Computed values

When Fe on Ga's site in alpha-Ga2O3 [R-3c] is calculated with HSE (remark: a charge may not be stable; this method missed its lab check on levels), the ZPL (e⁻ capture at q = +1) is 3.68 eV, the Franck-Condon shift d_FC for capture of an electron by a center of charge +1 is 1.19 eV, the mean energy of the phonons coupled to electron capture by a center of charge +1 is 78 meV, the lower bound on the electron–phonon coupling strength (Huang–Rhys S) for electron capture at defect charge +1 is 15.3, the classical barrier for electron capture by multiphonon emission at a center of charge +1 is 1.32 eV and the luminescence band maximum for radiative capture of an electron by the defect with charge +1 is 2.50 eV.
We ran scalar-relativistic r2SCAN on an isolated pair of neutral Pd and Sn atoms (lowest electronic state found) and found that its highest occupied molecular orbital (HOMO) energy at r = 1.4 Å is -4.22 eV, its highest occupied molecular orbital (HOMO) energy at r = 1.5 Å is -4.02 eV, its highest occupied molecular orbital (HOMO) energy at r = 1.6 Å is -4.16 eV, its highest occupied molecular orbital (HOMO) energy at r = 1.8 Å is -4.35 eV, its highest occupied molecular orbital (HOMO) energy at r = 2 Å is -4.41 eV and its highest occupied molecular orbital (HOMO) energy at r = 2.2 Å is -4.40 eV.
We ran ωB97M-V//PBE0-D3(BJ) on the gas-phase reaction ZnMe2(thf) → ZnMe2 + THF (thf: tetrahydrofuran) (remark: not checked against measurements) and found that its bond dissociation energy at 298 K (as an enthalpy) is 27.8 kJ/mol, its reaction free energy at 298 K and 1 bar is -15 kJ/mol, its reaction free energy at 500 K and 1 bar is -46 kJ/mol and its reaction free energy at 700 K and 1 bar is -76 kJ/mol.
We ran r2SCAN on r2SCAN+rVV10 geometries on a surface O atom (bonded to Si, and to Hf of the adsorbate; 0.3 Å below the adsorbate-free surface's top heavy atom) beside the adsorbed product of the step O-HfBr3* + H2O → O-HfBr2(OH)* + HBr (earlier: HfBr4 binds at O-H and loses Br as HBr) on low-cristobalite SiO₂ (101) facet terminated by single silanols at 4.9/nm² (coverage = 0.61/nm2) (remark: the product may have lower forms) and found that its ground-state partial charge on O from Bader analysis is -1.44 e and its atoms-in-molecules (AIM) charge on O with the core vacancy present and its charge counted is -0.82 e.
We ran TASK on interstitial hydrogen near the interface of a HfO₂/SiO₂ stack on Si₀.₅Ge₀.₅(001) strained to the Si lattice (0.3 Å into the Si0.5Ge0.5 from interface 1, the upper (001) face of Si0.5Ge0.5 against SiO2, bonded to 1 Ge + 1 Si at charge +1, bonded to 1 Si at charge -1) (remark: one site in one model; a lower state of another sort isn't counted; the same calculation in HSE06 missed its lab check) and found that its effective correlation energy U for defect charge q = 0 is 0.16 eV.
We ran a mean-field microkinetic model on rev-vdW-DF2 (worse than guessing on published processes) on thermal Mo ALD on Mo(110) using sequential pulses of CpMo(CO)2(allyl), O₂ and H₂ (doses: 10 Pa for 2 s then 100 Pa for 10 s then 100 Pa for 10 s, with 5 s purges) (remark: this model missed its lab check; the precursor already loosens a ligand as it lands; the model has no sink for the precursor's carbon, so any that stays limits growth; no sign that the precursor is stable; saturation is unsure, as dense layers rebuild the surface; rests on which adsorbates are assumed to crowd each other; the precursor may go on decomposing, so the real window may end far lower; the film may be impure) and found that its top of the ALD temperature window over a 50 to 400 °C sweep is 400 °C.
We ran r²SCAN on an O atom (neighbours Ga at 1.84 Å (which has 4 O), Ga at 1.88 Å (3 O), In at 2.14 Å (5 O); 2.81 Å from the defect) at interstitial H (charge -1; as H on metal; nearest metals Ga at 1.5 Å, Ga at 2.8 Å, Ga at 3.1 Å, Ga at 3.3 Å and In at 3.4 Å) in indium gallium oxide (amorphous, 1 In per 5 Ga) (remark: not checked against measurements; a learned potential made the glass; usually not the lowest form at this charge; without the cell's charged background, about 0.2 eV higher per unit of positive charge; with the core hole its sign may differ) and found that its initial-state contribution to the O 1s binding energy shift from the average over O atoms in the defect-free film is -0.04 eV and its initial-state ΔBE(O 1s) vs. the same atom without the defect is -0.62 eV.
We ran RPBE//rev-vdW-DF2 on the surface reaction BH₂_ads → BH_ads + H_ads on single-crystal Co(0001) (remark: not checked against measurements) and found that its ΔE of reaction with adsorbates at infinite separation is -0.03 eV.
When the gas-phase dissociative electron attachment e⁻ + tBuCHO → tBu + HCO⁻ (parent molecule: 2,2-dimethylpropanal) is calculated with B2GP-PLYP-D3(BJ)//ωB97X-D3(BJ) (remark: not checked against measurements), the thermochemical threshold E_th(0 K) is 3.11 eV.
When atomic Br adlayer on Hf/N-terminated HfN(100) (lateral cell area: 1.03 nm²) is calculated with optB88-vdW//rev-vdW-DF2 (remark: not checked against measurements; a forced packing, past saturation; the program warned about an electronic state), the E_f per adsorbate at 9.7 nm⁻² (average, referenced to Br₂(g)) is -2.25 eV.
We ran r²SCAN on Al on Ga's site next to interstitial H in wurtzite GaN [P63mc] (charge -1, Cs symmetry, local vibrational mode: the 6th highest of 6, in a phonon gap) (remark: its lab check passed, but had no case like this) and found that its harmonic frequency ω is 382 cm-1.
We ran r²SCAN on a Zn atom (neighbours O at 1.93, 2.01 and 2.02 Å; H at 1.65 Å; nearest metal Zn at 2.98 Å; 1.65 Å from the defect) at an O vacancy holding one H (charge +1; as H on metal; the missing O was bonded to 1 In and 2 Zn; nearest metals Zn at 1.8 Å, In at 2.2 Å, Zn at 2.3 Å, In at 2.8 Å and Ga at 3.1 Å) in amorphous phase of InGaZnO₄ (270 K/ps quench) (remark: not checked against measurements; a learned potential made the glass; includes a lasting rearrangement of the glass; without the cell's charged background, about 0.2 eV higher per unit of positive charge; with the core hole its sign may differ) and found that its initial-state contribution to the Zn 1s binding energy shift from the average over Zn atoms in the defect-free film is 0.64 eV and its initial-state ΔBE(Zn 1s) vs. the same atom without the defect is 0.31 eV.
When a Cᵢ center in AlOs [Pm-3m, #221] is calculated with GGA-PBEsol (remark: not checked against measurements), the E_f − E_f,min for C sites, Os-rich limit bounded by zero native defect formation energy is 0.00 eV, the E_f − E_f,min for C sites, Al-rich limit bounded by zero native defect formation energy is 0.00 eV and the relative formation energy of C (most stable site = 0) at chemical potentials midway between the two limits is 0.00 eV.
We ran PBEsol with spin–orbit coupling + Landauer transport on the Σ13 (510)[001] symmetric tilt grain boundary in bcc Ta (remark: the same calculation in r2SCAN missed its lab check) and found that its specific resistance (resistance × area) is 0.494 fΩ m², its mean electron reflection probability is 47.1 % and its G/A (Landauer) is 0.9547 ×10¹⁵ S/m².
When the isolated neutral Br–Ta diatomic system (lowest-lying state found, classical elastic scattering, repulsive part of the interaction, vs. relative kinetic energy) is calculated with scalar-relativistic ωB97M-V (remark: not checked against measurements), the σ_MT(E = 100 eV) is 4.94 Å², the σ_MT(E = 300 eV) is 3.13 Å², the σ_MT(E = 1000 eV) is 1.75 Å² and the σ_MT(E = 3000 eV) is 0.975 Å².
When gaseous Ti(OtBu)3⁻ (singlet, anion of: tris(tert-butoxo)titanium) is calculated with ωB97X-D3(BJ), the length of the shortest bond between central Ti and ligand O is 1.840 Å, the center-to-ligand d_max(Ti–O) is 1.863 Å, the smallest O–Ti–O valence angle is 118 deg and the largest ∠O–Ti–O is 122 deg.